First-principles data

Task: estimate the r2SCAN+rVV10 result for Ge on Se's site in free-standing monolayer GeSe (puckered) (remark: depends on the cell's size; an unsure charge correction; such values missed their lab check).
Answer: (+2/+1) CTL above the VBM -0.69 eV, (+2/+1) CTL below the CBM 2.30 eV and vacuum-aligned ε(+2/+1) -5.68 eV

Task: estimate the HSE06 (partly with r2SCAN force constants) + T-matrix result for P on As's site in zinc-blende GaAs [F-43m] (neutral) (remark: not checked against measurements).
Answer: phonon frequency at the scattering resonance 3.6 THz